Simulation summary

Task: estimate the r²SCAN result for Zr₈SnSi₇ in #2.
Answer: bulk modulus 141 GPa

Task: estimate the r2SCAN+rVV10 result for Al₁₀Si₂O₁₉ in #6.
Answer: density 3.04 g/cm³, energy above competing phases 97 meV/atom and cohesive energy 6.48 eV/atom
In the lab, Al5SiO9.5 (alloy, mullite, Pbam) shows a density of 3.11 g/cm³ (single crystal, 298 K).

Q: What does Boltzmann equation in r2SCAN+U give for Ga₄V₂O₉ in #165?
A: The share of the lattice thermal conductivity that is tunnelling between modes at 300 K by the Boltzmann equation in r2SCAN+U is 16.85 % and the mean width of the phonons, as a share of their frequency, in r2SCAN+U at 300 K is 2.9 %.

Task: estimate the HSE06 result for LaSnO in R-3m.
Answer: volume 23.4 Å³ per atom

Task: estimate the r²SCAN result for TiP in #225.
Answer: energy of formation -1.22 eV per atom
In the lab, TiP (hexagonal, P63/mmc) shows a formation enthalpy of -283 kJ/mol (298 K).

Q: What does r2SCAN+rVV10, for the best-conducting or the mean polarisation give for MnFeAl in #194 (remark: above a zero of ε1 at 4.92 eV that is too damped to count)?
A: The energy of the lowest plasmon for the best-conducting or the mean polarisation is 17.27 eV.

Q: What does r2SCAN+rVV10 give for Ru₅Ir in #189?
A: The width of the hyperbolic range of photon energy is 0.00 eV, the chroma C* is 3, the lightness L* is 87, the redness a* is -2, the yellowness b* is -2 and the least plasma energy over polarisations is 7.39 eV.

Task: estimate the HSE06 result for Gd₅Y₃O₁₂ in #24.
Answer: calculated least direct gap 5.33 eV and calculated band gap with spin-orbit coupling 5.28 eV